DFT results

| compound | symmetry | system | functional | remark | result |
|---|---|---|---|---|---|
| MoO₂Br₂ on the Si-terminated (110) surface of Mo₃Si precovered with 11.8 O/nm² | - | in-plane cell area 1.35 nm² | optB88-vdW//rev-vdW-DF2 | the same calculation in rev-vdW-DF2 missed its lab check on clean surfaces; the surface itself rearranges; the layer rearranges into a higher form than its reference, and a lower one may exist; it may split as it lands; the layer has a lower arrangement that the search missed | adsorption energy difference from the bare surface (positive if weaker) 1.05 eV |
| Ga-Zn-O in the amorphous phase (Ga:Zn at. ratio 1:2) | - | Ga atom (bonded to 4 O; 3.91 Å from the defect) at interstitial H (charge -1; as a hydroxyl; nearest metals Ga at 2.4 Å, Ga at 2.5 Å, Zn at 2.8 Å, Ga at 2.8 Å and Zn at 3.3 Å) | r²SCAN | not checked against measurements; a learned potential made the glass; it may ionize in a larger cell; metals trap two of the electrons, and in HSE06 such forms are almost never as stable as charge +1; includes a lasting rearrangement of the glass; without the cell's charged background, about 0.2 eV higher per unit of positive charge; with the core hole its sign may differ | initial-state Ga 1s core-level shift (CLS) from the mean Ga binding energy in the defect-free film -0.30 eV; ΔEB(Ga 1s, initial state) with respect to the same site in the defect-free cell -0.88 eV |
| oxygen-vacancy–nitrogen complex near the amorphous SiO₂/amorphous InGaZnO₄ interface (model no. 2) | - | 0.5 Å into the a-InGaZnO₄ from interface 1 | HISS | one site in one model; includes a wider rearrangement of the stack; a lower structure may be missing; the passivant doesn't stay bonded at the defect; an unsure charge correction; not checked against measurements | energy required to remove the N atom to a free atom, with the Fermi level at the VBM of amorphous InGaZnO₄ 7.86 eV |
| aminated monoclinic HfO₂(001) (bridging NH₂: 3.8 nm⁻², bridging OH: 3.8 nm⁻²) | - | Mo atom (bonded to 2 O and 2 Cl, and to O of the surface) of intact adsorbed MoO2Cl2, adsorption density 0.95 nm⁻² | r2SCAN ΔSCF on r2SCAN+rVV10 geometries | not checked against measurements; the surface is metastable, as it has a lower form; less sure for a transition metal in a compound | Mo 3d5/2 initial-state CLS (vs. Mo bonded to 2 O and 2 Cl in gas-phase MoO₂Cl₂) -1.10 eV |
| reactant-side complex (gas-phase protolysis, Al(C₂H₅)₃ + PH₃ → Al(C₂H₅)₂(PH₂) + C₂H₆) | - | multiplicity = 1 | ωB97X-D3(BJ) | - | Al-C bond length (bond that breaks during the reaction) 1.98 Å; Al-C Mayer bond order (bond broken by the reaction) 1.00; H-P bond length (bond that breaks during the reaction) 1.41 Å; H-P Mayer bond order (bond broken by the reaction) 0.96; Al–P distance (bond formed in the reaction) 2.56 Å; Mayer bond order (MBO) of the Al–P bond created during the reaction 0.42 |
| hydroxylated bixbyite Y2O3(111), with 3.1 bridging OH per nm² | - | etch step *Y + *OH + HF(g) + HF(g) → *Y-F + HF(g) + H2O(g) (HF turning OH into H2O, with a second HF as the proton's relay), surface area of 1.94 nm² per cell | HSE06-D3(BJ)//r2SCAN+rVV10 | not checked against measurements; a barrierless path may exist; a higher saddle may lie on the way; the product is barely a minimum; the saddle covers only a later part of the step; the saddle covers only part of the step; the saddle may be that of another motion | reverse barrier from the adsorbed products 0.02 eV |
| an extra O atom in amorphous TiB2 | - | mean over cells, without zero-point energy | RPBE on rescaled r2SCAN geometries | not checked against measurements; the glass itself settled at a site, which makes this unsure; a most stable site has a host atom moved to another place, and a lower one may have been missed; a learned potential made the glass | solution energy E_sol at the lowest-energy site (per atom, referenced to triplet O₂ gas) -3.17 eV |
| ZnO | P63mc | interstitial Cu at the threading edge (a-type) dislocation, Burgers vector 1/3⟨11-20⟩, line along [0001], glide plane (1-100), core structure: 8 ring, one defect per 10.4 Å of line | r²SCAN | - | Cu nearest-neighbour distance at the dislocation core (q = +1) 1.78 Å; Löwdin charge on Cu at the dislocation core in charge state +1 0.62 e; lowest-energy site to core center distance (q = +1) 3.2 Å; excess Voronoi volume of its most stable site in the clean dislocation core, for charge state +1 0.3 % |